- SrCu$_2$GeSe$_4$ (space group P3$_2$21): HSE06 energy at which optical absorption first reaches 10 per micrometre 2.345 eV, reflectance at 589 nm 28.60 %, real part of the complex refractive index at 589 nm 3.279, k (589 nm) 0.243, real part of the complex refractive index at 193 nm 2.360, k (193 nm) 1.455
- Sr2CaGa2P4 (space group P1), +1.5% uniaxial strain along [100]: HSE06 calculated lowest direct band-gap energy E$_{dir}$ 1.937 eV
- ZrNi$_2$Si$_2$ (space group I4/mmm), -2% (100) biaxial strain: LDA density of states within about 0.2 eV of the Fermi energy 0.533 states/eV per atom
- Ba$_2$In$_2$O$_5$ (space group Ima2): GGA-PBEsol CBM effective mass 0.25 m0
- In$_3$AsSb$_2$ (space group Cm), under uniaxial strain of +0.8% in the [010] direction: GGA-PBEsol a 6.506 Å, b 5.746 Å, cell length c 8.383 Å, theoretical density 7.248 g/cm^3, mean nearest-neighbour (NN) spacing 2.890 Å, shortest In nearest-neighbour distance 2.813 Å
- W6IrRh (space group Pm-3): MACE-MPA-0 (machine-learned potential) bulk modulus B 346 GPa
- C7H7N5O2S (space group P-1), at 1.5 GPa: rVV10 calculated E$_{gap}$ 3.36 eV
- BaLaFe$_2$O$_5$ (space group P4/mmm), nonmagnetic calculation: GGA-PBEsol volume per atom 12.2 A^3/atom
- Na$_3$TaF$_8$ (space group C2/c), +2% (100) biaxial strain, out-of-plane dimension fixed: HSE06 calculated E$_{gap}$ 7.07 eV
- Cs2La2OSe3 (space group P3m1): SevenNet-l3i5 (machine-learned potential) wavenumber of the lowest-lying optical phonon at the Brillouin zone centre (negative if imaginary) -65.59 cm^-1
- Mn$_4$CuTe$_8$ (space group F-43m): mBEEF density of states within about 0.4 eV of the Fermi energy 0.407 states/eV per atom, spin polarization near the Fermi level 71.88 %, highest spin moment of any atom 3.859 Bohr magnetons
- SrPdCuGe2 (space group I-4m2): MACE-MPA-0 (machine-learned potential) E$_{form}$ -0.54 eV atom⁻¹